Calculated properties

heavily cadmium-doped SiGe (F-43m, 1.5×10²¹ dopant atoms/cm³ on 6.25% of the silicon sites) (non-SOC calculation, ordered alloy host at its undoped r2SCAN lattice constants, periodic neutral impurity array) was studied in HSE06 on r2SCAN geometries (remark: not checked against measurements), where its cell volume times rms matrix element of the dopant potential between valence states separated by 0.80 Å⁻¹ and lying 0.36 eV from the band edge equals 240 eV Å³. Zn-doped AlSb (F-43m, 2.7×10²⁰ cm⁻³, 1.56% of Al sites substituted) (ordered doping with neutral centers, lattice parameters constrained to undoped r2SCAN+rVV10 values, excluding spin-orbit coupling) was studied in r2SCAN meta-GGA (remark: not checked against measurements), where its cell volume times rms matrix element of the dopant potential between valence states separated by 0.44 Å⁻¹ and lying 0.16 eV from the band edge equals 55 eV Å³. Within LAK on r2SCAN geometries, Be-substituted cubic BN (F-43m) ([Be] = 5.3×10²¹ cm⁻³, 6.25% of B sites) (neutral dopants arranged periodically, fixed undoped r2SCAN cell, without spin-orbit interaction) (remark: not checked against measurements) is found to have a cell volume times rms matrix element of the dopant potential between valence states separated by 1.23 Å⁻¹ and lying 0.47 eV from the band edge of 34 eV Å³. InSb (F-43m) with C on 3.12% of the Sb sites (4.5×10²⁰ cm⁻³) (periodic array of neutral dopants, at the undoped r2SCAN+rVV10 lattice, no spin-orbit coupling) was studied in TASK on r2SCAN geometries (remark: not checked against measurements), where its cell volume times rms matrix element of the dopant potential between valence states separated by 0.48 Å⁻¹ and lying 0.25 eV from the band edge equals 88 eV Å³. Within r2SCAN meta-GGA, 4H-SiC (P63mc) with Cd on 1.56% of the C sites (7.6×10²⁰ cm⁻³) (periodic array of neutral dopants, site beside 4 Si (hexagonal), at the undoped r2SCAN lattice, site symmetry 3m, no spin-orbit coupling) (remark: not checked against measurements) is found to have a cell volume times rms matrix element of the dopant potential between valence states separated by 0.59 Å⁻¹ and lying 0.14 eV from the band edge of 95 eV Å³. Mg-doped InSb (F-43m, 2.3×10²⁰ cm⁻³, 1.56% of In sites substituted) (ordered doping with neutral centers, lattice parameters constrained to undoped r2SCAN+rVV10 values, excluding spin-orbit coupling) was studied in r2SCAN meta-GGA (remark: not checked against measurements), where its cell volume times rms matrix element of the dopant potential between valence states separated by 0.42 Å⁻¹ and lying 0.18 eV from the band edge equals 28 eV Å³. As-doped CdTe (F-43m, 9.0×10²⁰ cm⁻³, 6.25% of Te sites substituted) (ordered doping with neutral centers, lattice parameters constrained to undoped r2SCAN+rVV10 values, excluding spin-orbit coupling) was studied in LAK on r2SCAN geometries (remark: not checked against measurements), where its cell volume times rms matrix element of the dopant potential between valence states separated by 0.68 Å⁻¹ and lying 0.19 eV from the band edge equals 97 eV Å³. ZnTe (F-43m) with P on 1.56% of the Te sites (2.8×10²⁰ cm⁻³) (periodic array of neutral dopants, at the undoped r2SCAN+rVV10 lattice, no spin-orbit coupling) was studied in TASK on r2SCAN geometries (remark: not checked against measurements), where its cell volume times rms matrix element of the dopant potential between valence states separated by 0.45 Å⁻¹ and lying 0.14 eV from the band edge equals 21 eV Å³. Zn-doped AlSb (F-43m, 5.4×10²⁰ cm⁻³, 3.12% of Al sites substituted) (ordered doping with neutral centers, lattice parameters constrained to undoped r2SCAN+rVV10 values, excluding spin-orbit coupling) was studied in r2SCAN meta-GGA (remark: not checked against measurements), where its cell volume times rms matrix element of the dopant potential between valence states separated by 0.51 Å⁻¹ and lying 0.21 eV from the band edge equals 62 eV Å³. AlP (F-43m) with Be on 1.56% of the Al sites (3.8×10²⁰ cm⁻³) (periodic array of neutral dopants, at the undoped r2SCAN lattice, no spin-orbit coupling) was studied in r2SCAN meta-GGA (remark: not checked against measurements), where its cell volume times rms matrix element of the dopant potential between valence states separated by 0.50 Å⁻¹ and lying 0.12 eV from the band edge equals 31 eV Å³. Within LAK on r2SCAN geometries, heavily doped Ge (Fd-3m) with Be substituting for 1.56% of the host atoms (6.8×10²⁰ cm⁻³) (periodic arrangement of neutral dopant atoms, undoped bulk r2SCAN cell dimensions, without spin-orbit coupling, E_CBM evaluated at L) (remark: not checked against measurements) is found to have a cell volume times rms matrix element of the dopant potential between valence states separated by 0.55 Å⁻¹ and lying 0.38 eV from the band edge of 68 eV Å³. GaN (space group P63mc) with 1.39% Sn occupancy of the N sites (6.1×10²⁰ Sn atoms per cm³) (neutral dopants arranged periodically, fixed undoped r2SCAN cell, without spin-orbit interaction) was studied in TASK on r2SCAN geometries (remark: not checked against measurements), where its cell volume times rms matrix element of the dopant potential between valence states separated by 0.40 Å⁻¹ and lying 0.08 eV from the band edge equals 67 eV Å³. Mg-doped AlSb (F-43m, 2.7×10²⁰ cm⁻³, 1.56% of Al sites substituted) (ordered doping with neutral centers, lattice parameters constrained to undoped r2SCAN+rVV10 values, excluding spin-orbit coupling) was studied in LAK on r2SCAN geometries (remark: not checked against measurements), where its cell volume times rms matrix element of the dopant potential between valence states separated by 0.44 Å⁻¹ and lying 0.16 eV from the band edge equals 50 eV Å³. Within TASK on r2SCAN geometries, Mg-doped GaSb (F-43m, 2.7×10²⁰ cm⁻³, 1.56% of Ga sites substituted) (ordered doping with neutral centers, lattice parameters constrained to undoped r2SCAN+rVV10 values, excluding spin-orbit coupling) (remark: not checked against measurements) is found to have a cell volume times rms matrix element of the dopant potential between valence states separated by 0.45 Å⁻¹ and lying 0.22 eV from the band edge of 40 eV Å³. Within LAK on r2SCAN geometries, Zn-doped InAlP2 (P-4m2, 1.4×10²¹ cm⁻³, 12.5% of In sites substituted) (non-SOC calculation, ordered alloy host at its undoped r2SCAN lattice constants, periodic neutral impurity array) (remark: not checked against measurements) is found to have a cell volume times rms matrix element of the dopant potential between valence states separated by 0.78 Å⁻¹ and lying 0.21 eV from the band edge of 51 eV Å³.